Computed values

Q: What does B2GP-PLYP-D3(BJ)//ωB97X-D3(BJ) give for the gas-phase dissociative electron attachment e⁻ + NbF5(NH3) → NbF5⁻ + NH3 (remark: not checked against measurements)?
A: The thermodynamic energy threshold E_thr at 0 K is -0.64 eV.

Task: estimate the one-shot HSE06 on r²SCAN+rVV10 orbitals and geometries result for a free-standing TiO2(101) thin film (rutile, P42/mnm, 6 cation layers) ((2×1) cell, NH-for-O substitution at a coverage of 2 per 50 Å² on each side) (remark: not checked against measurements; sensitive to the arrangement of H; the k-mesh can miss a band edge).
Answer: ionization energy averaged over both surfaces 6.98 eV

Task: estimate the r2SCAN result for a Mg–H defect pair (Mg_{Si}–H_{i}) in α-quartz SiO2 (charge state -1) (remark: such values missed their lab check).
Answer: initial-state O 1s core-level binding energy shift relative to the pristine crystal for an atom 4.2 Å from the defect center -0.67 eV, initial-state Si 2p core-level binding energy shift relative to the pristine crystal for an atom 4.2 Å from the defect center -0.42 eV and initial-state O 1s core-level binding energy shift relative to the pristine crystal for an atom 4.5 Å from the defect center -1.06 eV

Task: estimate the HSE06 result for O at an interstitial site in amorphous In-Ga oxide (In:Ga = 2:1 at. ratio) (O_a–O_b peroxo species when q = 0, r(O_a–In) = 2.26, 2.35 Å, r(O_b–Ga) = 1.93 Å, r(O_b–In) = 2.21, 2.40 Å) (remark: a learned potential made the glass; not checked against measurements, and a related check on crystals missed; a single hole may be bound too weakly; one site in one model).
Answer: charge-state transition level (-/0) under the CBM 1.05 eV and charge-state transition level (-/0) referenced to the VBM 1.52 eV

Task: estimate the rev-vdW-DF2 result for the reaction NiCl* + H* → Ni* + HCl* on Ni-terminated δ-Ni2Si(100) (axes b < a < c) (remark: this method missed its lab check; the saddle is mainly another motion than the bond's breaking).
Answer: activation energy relative to the separately adsorbed reactants 1.29 eV

Task: estimate the HSE06 result for a vacancy of Al next to a vacancy of N in wurtzite AlN in P63mc (charge +1, spin 1/2, about C1 symmetry, nucleus: N with 3 Al at 1.86 to 1.88 Å, with the most spin).
Answer: integrated p spin density inside the atomic PAW sphere 0.510 electrons

Task: estimate the r2SCAN result for Nb on Si's site at the Frank partial of vacancy type in Si in Fd-3m (Burgers vector 1/3⟨111⟩, line along ⟨110⟩, fault plane (111), core structure: 5/7 ring, with every atom fourfold, one defect per 15.4 Å of line) (remark: this method missed its lab check).
Answer: defect–dislocation binding energy for q = 0, positive for attraction 2.29 eV and defect–dislocation binding energy for q = +1, positive for attraction 2.21 eV

Task: estimate the HSE06+rVV10 on r²SCAN+rVV10 geometries result for an Ru adatom on suspended graphene containing a divacancy (DV) (remark: the same calculation in r2SCAN+rVV10 missed its lab check).
Answer: E_ads at the most favorable site, referenced to the isolated atom, positive for binding 7.45 eV, transition-state energy relative to the isolated atom, for passage through the sheet -6.09 eV, energy of the most strongly bound site measured from the adatom state on the pristine sheet -6.09 eV and energy at the top of the pass-through path measured from the adatom state on the pristine monolayer -4.73 eV

Task: estimate the r²SCAN+rVV10 result for one NH3 molecule in Si36N22C28H54 model of a-SiCN:H at 39 at% H (static, min.-energy site, 1 cell, d(center–nearest atom) = 0.33 Å in pristine glass, min. contact d(N···Si) = 1.80 Å) (remark: the glass is a bond-switching model; bonds of the glass change).
Answer: 7th highest harmonic frequency from the guest-only partial Hessian 1020 cm^-1, 8th highest harmonic frequency from the guest-only partial Hessian 940 cm^-1, 9th highest harmonic frequency from the guest-only partial Hessian 630 cm^-1, 10th highest harmonic frequency from the guest-only partial Hessian 540 cm^-1, 11th highest harmonic frequency from the guest-only partial Hessian 250 cm^-1 and 12th highest harmonic frequency from the guest-only partial Hessian 190 cm^-1

Q: What does PBE0-D3(BJ)//ωB97X-D3(BJ) give for the gas-phase dissociative electron attachment e⁻ + CF3OO → CF3⁻ + O2 (parent molecule: trifluoromethylperoxyl radical) (remark: not checked against measurements)?
A: The thermodynamic energy threshold E_thr at 0 K is 0.01 eV.

Q: What does B3LYP-D4/C-PCM give for F⁻ attack on a SiH(GeH3)2-GeH3 cluster representing SiGe with Si–Ge bond rupture in aqueous medium (extra explicit waters: 3, etchant: 1 M, mechanism: associative) (remark: this method missed its lab check; ωB97M-V's barriers for Ge and SiGe are far above those from measured etch rates)?
A: The Gibbs free energy rise ΔG (25 °C, between the two barrier-defining points of ωB97M-V) is 115.4 kJ/mol.

Q: What does ωB97X-D3(BJ) give for gaseous AuBr2 (name: gold dibromide)?
A: The Hirshfeld partial charge on gold is 0.27 e, the Hirshfeld charge on each Br atom is -0.13 e, the unpaired spin population on gold from Hirshfeld analysis is 0.33 and the Hirshfeld spin density on each bromine atom is 0.34.